{"compound": "bare Cu(111) surface", "system": "N atom (bonded to 3 C and Al) of intact adsorbed AlH3(NMe3), surface concentration Γ = 1.14 nm⁻²", "method": "r2SCAN+rVV10", "remark": "at best metastable, as a reacted form is lower", "d_N-C [Å]": 1.48, "d_N-Al [Å]": 2.07, "vertical offset Δz from the highest non-H atom of the pre-adsorption surface [Å]": 3.6}
{"compound": "o-Hf0.5Zr0.5O2 (Pca2_1) anion-doped with S on 1.56% of the anion sublattice", "system": "zero stress, single Hf16Zr16O63S SQS, homogeneous polarization switching via the tetragonal phase", "method": "PBEsol", "remark": "the same calculation in r2SCAN+rVV10 missed its lab check; real films switch at far lower fields", "intrinsic coercive field for forward switching, from the steepest slope of the energy path [MV/cm]": 14.1, "intrinsic coercive field for backward switching, from the steepest slope of the energy path [MV/cm]": 13.9}
{"compound": "4H-silicon carbide", "system": "Sc–F defect pair (Sc_Si–F_C), energetically preferred configuration in each charge state", "method": "DD-r2SCAN", "remark": "not checked against measurements", "algebraically smallest eigenvalue of Pij, the elastic dipole tensor, in the +1 charge state with EF at the valence-band edge (positive if the crystal expands) [eV]": 10.6, "intermediate principal value of the elastic dipole tensor (positive = expansive) for charge state +1, Fermi level at the VBM [eV]": 15.2, "highest principal component of the elastic dipole tensor, P_max (charge state +1, Fermi level at the valence band maximum, positive for expansion of the host) [eV]": 23.3}
{"compound": "a-Y2O3", "system": "one H2 molecule", "method": "r2SCAN on r2SCAN+rVV10 geometries", "remark": "not checked against measurements; a learned potential made the glass; for the intact gas, which may also react with the glass; in some cells counted from a lower form of the glass", "energy of solution at the energetically preferred site (w.r.t. the free gas, negative means bound, median of 5 model cells) [eV]": 0.13}
{"compound": "Ga-Zn-O in the amorphous phase (Ga:Zn at. ratio 5:1)", "system": "O atom (bonded to 2 Ga and 1 Zn; 3.58 Å from the defect) at interstitial H (charge +1; as a hydroxyl; nearest metals Ga at 2.3 Å, Ga at 2.8 Å, Ga at 2.9 Å, Zn at 2.9 Å and Ga at 3.1 Å)", "method": "r²SCAN", "remark": "such values missed their lab check; a learned potential made the glass", "C_Q (e²qQ/h) of ¹⁷O [MHz]": 5.38, "η (EFG)": 0.19}
{"compound": "reaction 73/5 CuAl(s) + Cu(P(CH3)3)(acac)(g) → 26/15 Cu9Al4(s) + 2/3 Al2O3(s) + 4/3 Al4C3(s) + AlP(s) + 4 CH4(g)", "system": "acac: acetylacetonate", "method": "RPBE//rev-vdW-DF2", "remark": "this method missed its lab check, putting depositions too far uphill", "reaction energy from total electronic energies [eV]": -7.88, "ΔG at 200 °C with each gas at 1 bar [eV]": -9.38, "ΔG at 300 °C with each gas at 1 bar [eV]": -9.62, "ΔG at 400 °C with each gas at 1 bar [eV]": -9.86}
{"compound": "6-layer stack of WSe2 in AbA BcB CaC AbA CaC AbA stacking", "system": "sites labeled bottom to top, uppercase for anions and lowercase for cations", "method": "HSE06 on r2SCAN+rVV10 geometries", "remark": "not checked against measurements", "wavefunction weight on layer 6 from the bottom at the valence band edge Ev [%]": 5, "conduction band edge at a fraction 0.56 of the path from Γ to K with respect to the vacuum level above the slab [eV]": -3.660, "share of the CBM partial charge density in layer 1 from the bottom [%]": 18, "share of the CBM partial charge density in layer 2 from the bottom [%]": 32, "share of the CBM partial charge density in layer 3 from the bottom [%]": 26, "share of the CBM partial charge density in layer 4 from the bottom [%]": 14}
{"compound": "monoclinic hafnium oxide", "space_group": "#14", "system": "Zr–Ba defect pair (Zr_Hf–Ba_Hf), charge -1, spin 1/2, about C1 symmetry, nucleus: Zr with 7 O at 1.93 to 2.28 Å, part of the defect, 4.68 Å from the atom with the most spin", "method": "DD-PBE0 on HSE06 geometries", "remark": "this charge is never the stable one; the isotropic part is numerically unsure by about 3 MHz; the isotropic part lacks core polarization", "isotropic component of the ⁹¹Zr hyperfine tensor [MHz]": 0.14}
{"compound": "unsupported 6-cation-layer ZrO2 (010) slab cleaved from the antipolar Pbca phase", "system": "Miller indices referred to a 10.1 × 5.3 × 5.1 Å cell, 2 HF adsorbed per 51 Å² surface cell on each side", "method": "r2SCAN+rVV10", "remark": "not checked against measurements", "bulk-referenced out-of-plane strain between cation planes 1 and 2 (labeled from the surface, two-face average) [%]": -1.2, "bulk-referenced out-of-plane strain between cation planes 2 and 3 (labeled from the surface, two-face average) [%]": 0.4, "bulk-referenced out-of-plane strain between cation planes 3 and 4 (labeled from the surface, two-face average) [%]": -0.2}
{"compound": "α-AlF3(01-12) at its fivefold site", "system": "ligand transfer F* + HI → I* + HF, which hands I to a top Al atom (originally bonded to 5 F), 1.92 nm² cell", "method": "RPBE//r2SCAN+rVV10", "remark": "not checked against measurements", "E_ads of the reactant prior to reaction (more negative = stronger binding) [eV]": -0.12, "E_rxn, isolated reactants to isolated products [eV]": 0.76}
{"compound": "decomposition of adsorbed Ir(Me-amd)(CO)2 into Ir(CH3NC(CH3)NCH2)(CO)2* plus H* on iridium ((111) facet) preloaded with 11.2 Al per square nanometre", "system": "1.61 nm² cell, Me-amd: N,N'-dimethylacetamidinate", "method": "harmonic transition-state theory on RPBE//rev-vdW-DF2", "remark": "the surface itself rearranges; an adsorbed state may be short-lived; the barrier may be far too high, as the path may not begin at the reactant's lowest pose; the search may have missed a lower arrangement of the layer; only an estimate, as no saddle converged; may be too fast, as any rise to the separated fragments isn't counted", "200 °C forward rate constant, log10(k/s⁻¹)": -0.7, "300 °C forward rate constant, log10(k/s⁻¹)": 1.8, "400 °C forward rate constant, log10(k/s⁻¹)": 3.5}
{"compound": "the reaction Ni(acac)* → Ni* + acac* on Ni/Si-terminated NiSi(111)", "system": "acac: acetylacetonate", "method": "RPBE//rev-vdW-DF2", "remark": "no saddle was found on the path", "top of the proposed energy profile, referenced to the adsorbed reactant [eV]": 0.08}
{"compound": "YAG (Y3Al5O12)", "space_group": "Ia-3d", "system": "Nb on Y's site, with the pure elements as reservoirs", "method": "HSE06", "remark": "a hybrid suits this metal reservoir poorly; not checked against measurements", "formation energy with the Fermi level at midgap [eV]": 3.62, "favoured charge state with the Fermi energy at the middle of the band gap [e]": 1, "defect formation energy ΔHD,q (q = +2, EF = EV) [eV]": -2.19, "defect formation energy ΔHD,q (q = +1, EF = EV) [eV]": 0.47, "defect formation energy ΔHD,q (q = 0, EF = EV) [eV]": 4.63, "defect formation energy ΔHD,q (q = -1, EF = EV) [eV]": 10.58}
{"compound": "one Br atom on free-standing graphene with a divacancy rebuilt as three pentagons and three heptagons", "method": "r2SCAN+rVV10", "remark": "barely checked against measurements", "adsorption energy at the most favorable site (isolated-atom reference, positive if exothermic) [eV]": 1.31, "E_ads(½ Br2) at the deepest site [eV]": -0.15, "energy of the most stable site referenced to the pristine-sheet adatom [eV]": -0.57}
{"compound": "dissociation of adsorbed N2H4 into NH2NH* and H* on Ru(0001) bearing 2.0 trimethylenemethane per nm²", "system": "1.02 nm² cell, tmm: trimethylenemethane", "method": "rev-vdW-DF2", "remark": "this method missed its lab check on clean surfaces' barriers; any barrier to entering the layer is left out", "transition-state energy relative to the gas-phase reactant [eV]": -0.62}
{"compound": "Os2Al3", "space_group": "I4/mmm", "system": "free-standing 1.1 nm thick (110) film, 5 atomic layers, 300 K, current along [1-1-1]", "method": "PBEsol + non-self-consistent spin-orbit coupling on rescaled r2SCAN geometries", "remark": "not checked against measurements", "width-normalized ballistic conductance at ΔEF = -0.2 eV [G₀/nm]": 5.26, "width-normalized ballistic conductance at ΔEF = -0.1 eV [G₀/nm]": 5.56, "width-normalized ballistic conductance at ΔEF = +0.1 eV [G₀/nm]": 4.05, "width-normalized ballistic conductance at ΔEF = +0.2 eV [G₀/nm]": 3.43}
{"compound": "SiMe3(NMe2) adsorbed on bare IrO2(110)", "system": "adsorbed without dissociation, 0.83/nm²", "method": "vdW-DF2", "remark": "distant slab atoms move, so it may depend on the cell's size; the thin slab distorts; at best metastable, as a reacted form is lower in r2SCAN+rVV10", "min. d(H–Ir), adsorbate H to surface Ir [Å]": 1.98}
{"compound": "polar orthorhombic (Pca21) Hf0.5Zr0.5O2 with La on 6.25% of the cation sites and Ta on 6.25% of the cation sites", "system": "ε = 0% (biaxial), (001) film, Hf14Zr14La2Ta2O64 SQS supercell, uniform P reversal along the tetragonal-mediated path", "method": "r²SCAN", "remark": "the same calculation in r2SCAN+rVV10 missed its lab check; probably an upper bound; real films switch at far lower fields", "intrinsic coercive field for forward switching, from the steepest slope of the energy path [MV/cm]": 9.8, "intrinsic coercive field for backward switching, from the steepest slope of the energy path [MV/cm]": 10.0}
{"compound": "(V_O + 2F) defect near the interface of orthorhombic HfO2(100) on an amorphous SiO2 layer", "system": "within orthorhombic-phase HfO2 at a distance of 0.7 Å from interface 1", "method": "r²SCAN", "remark": "one site in one model; shallow levels aren't counted; includes a wider rearrangement of the stack", "lowest-energy charge state with the Fermi level at the valence-band maximum of orthorhombic HfO2 [e]": 2, "most stable charge state for EF at the conduction band minimum of orthorhombic HfO2 [e]": 0.00}
{"compound": "hexagonal boron nitride", "system": "Si–Si defect pair (Si_B–Si_B), at the measured lattice, charge +1, spin 1/2, about C1 symmetry, nucleus: Si with 4 N at 1.65 to 1.93 Å, part of the defect, 2.81 Å from the atom with the most spin", "method": "HSE06", "integrated spin magnetization in the atom's Voronoi volume [electrons]": 0.005, "Np↑ − Np↓ in the atom's PAW sphere [electrons]": 0.001, "d contribution to the site's PAW-sphere spin magnetisation [electrons]": 0.001}
{"compound": "In-Ga-Zn oxide (amorphous, 5:1:3 metal atomic ratio)", "system": "Zn atom (neighbours O at 2.08, 2.09, 2.13, 2.27 and 2.33 Å; H at 1.73 Å; nearest metal In at 2.88 Å; 1.73 Å from the defect) at two interstitial H from a split H2 (charge 0; as one H on metal and a hydroxyl; the metals nearest to either H are Zn at 1.7 Å, Zn at 2.0 Å, In at 2.5 Å, In at 2.6 Å and In at 2.6 Å)", "method": "r2SCAN ΔSCF", "remark": "not checked against measurements; a learned potential made the glass", "Zn 2p core-level binding energy shift relative to the Zn average in the defect-free film [eV]": -0.12}
{"compound": "(Li_Mg)_1(F_O)_1 in rock-salt MgO, 16-f.u. cell", "system": "minimum-energy configuration among those examined, no residual stress, sp. gr. I4mm", "method": "r2SCAN+rVV10", "remark": "not checked against measurements", "effective number of nearest neighbors around Li": 5.7, "largest lithium shift from the ideal position [Å]": 0.14, "largest oxygen shift from the ideal position [Å]": 0.04, "largest fluorine shift from the ideal position [Å]": 0.05}
{"compound": "Ge(001)-(2×1):H", "system": "reaction Si3H8(g) + H* → SiH3* + Si2H6(g) (exchange with a surface group; the two bonds swap partners) at a surface Sn atom next to Ge, periodic surface cell, 2.56 nm²", "method": "RPBE//r2SCAN+rVV10", "remark": "not checked against measurements", "Ea (relative to the adsorbed state) [eV]": 1.82, "transition-state energy relative to the separated reactants [eV]": 2.25, "backward barrier from the adsorbed products [eV]": 2.27, "overall kinetic barrier for reaction and desorption (largest cumulative climb between any state and a later one) [eV]": 2.25}
{"compound": "clean silver (111) surface", "system": "ordered monolayer of the thiol C11H22S (R-SH → RS* + ½ H2, R = undec-10-enyl), molecular coverage 4.63 nm⁻², 1 per periodic cell", "method": "rev-vdW-DF2", "remark": "this kind of calculation missed its lab check; without the metal adatoms that real thiolates bind", "molecular layer thickness, taken as the vertical distance from the uncoated surface's top atom to the layer's top atom, H not counted [Å]": 13.0}
{"compound": "polar orthorhombic (Pca21) Hf0.5Zr0.5O2 with Mg on 6.25% of the cation sites and Nb on 12.5% of the cation sites", "system": "stress-free, one quasi-random Hf13Zr13Nb4Mg2O64 cell, single domain, axis 1 the long one and 3 along the polarization as counted from fluorite", "method": "LDA", "remark": "not checked against measurements", "elastic tensor component C44 [GPa]": 84, "elastic tensor component C55 [GPa]": 88, "elastic tensor component C66 [GPa]": 126}
{"compound": "AbC AcB-stacked SnSSe on HfSe2, with SnSSe ordered S-Sn-Se from the bottom", "system": "stacking listed bottom to top, anions in uppercase, layers strained to a common in-plane lattice constant", "method": "rev-vdW-DF2", "remark": "not checked against measurements; rough, as the gap is nearly or fully closed; sensitive to the choice of valence shells", "perpendicular distance between facing atomic planes of neighbouring layers [Å]": 2.978}
{"compound": "rock salt Zn0.67Mg0.33O with S on 8.33% of the anion sites", "system": "fully relaxed Zn32Mg16O44S4 supercell, one special quasi-random structure", "method": "r²SCAN", "remark": "not checked against measurements", "lattice parameter a [Å]": 4.334}
{"compound": "In-Ga-O in the amorphous phase (In:Ga at. ratio 1:2)", "system": "O atom (neighbours In at 2.08 Å (which has 5 O), In at 2.09 Å (5 O), In at 2.15 Å (5 O)), pristine structure from quench run 3", "method": "r²SCAN", "remark": "not checked against measurements; a learned potential made the glass", "initial-state O 1s core-level binding energy shift relative to the O average in the defect-free film [eV]": -0.41}
{"compound": "gas-phase ligand exchange between Ti(CH3)Cl3 and SiH(CH3)3 to form TiHCl3 and Si(CH3)4", "method": "transition-state theory with Eckart tunneling on PBE0-D3(BJ)//ωB97X-D3(BJ)", "remark": "not checked against measurements", "decadic logarithm of the reaction rate constant in cm³ per molecule per second at 100 °C in the high-pressure limit": -31.0, "decadic logarithm of the reaction rate constant in cm³ per molecule per second at 200 °C in the high-pressure limit": -27.8, "decadic logarithm of the reaction rate constant in cm³ per molecule per second at 300 °C in the high-pressure limit": -25.7, "decadic logarithm of the reaction rate constant in cm³ per molecule per second at 400 °C in the high-pressure limit": -24.2}
{"compound": "In-Ga-Zn oxide (amorphous, 2:3:1 metal atomic ratio)", "system": "In atom (with a share of the trapped electrons; neighbours O at 2.12, 2.19, 2.21 and 2.49 Å; nearest metal In at 2.70 Å; 3.76 Å from the defect) at interstitial H (charge -1; as a hydroxyl; nearest metals Ga at 2.4 Å, Ga at 2.5 Å, In at 2.6 Å, Ga at 2.8 Å and In at 3.2 Å)", "method": "HSE06 on r2SCAN geometries", "remark": "such values missed their lab check, which had only other elements; a learned potential made the glass; the structure isn't a minimum in HSE06; metals trap two of the electrons, and in HSE06 such forms are almost never as stable as charge +1", "¹¹⁵In NMR quadrupolar coupling parameter C_Q [MHz]": -323, "η (EFG)": 0.25}
{"compound": "Au diffusion along the coincidence interface of Rh(111) with O-terminated α-quartz SiO2(0001)", "system": "domain-matched at 13:4 surface unit cells, 13.9° twist, SiO2 carrying strains of -1.5% and -1.5%", "method": "PBEsol", "remark": "the same calculation in r2SCAN missed its lab check; an idealized interface", "substitutional gold energy relative to the most stable gold state there [eV]": 0.00, "energy of the Au–vacancy pair on the Rh lattice sites above the Au ground-state configuration there [eV]": 0.33, "relative energy of the Au interstitial or interstitialcy, referenced to the most stable Au state there [eV]": 1.37}
{"compound": "non-crystalline Al2O3 layer over a non-crystalline InGa3Zn2O8 underlayer", "system": "added Sn atom (bonded to 3 O at 2.07 to 2.28 Å; 0.8 Å into the amorphous InGa3Zn2O8 from the interface) at Sn on Ga's site with added H (charge 0; 1.1 Å into the amorphous InGa3Zn2O8 from the interface) in a stack", "method": "PBEsol ΔSCF on HSE06 geometries", "remark": "atoms' shifts narrowly missed their lab check; one small model of the interface", "Sn 3d5/2 core level to amorphous InGa3Zn2O8 VBM energy separation (calibrated to one measured peak) [eV]": 484.69}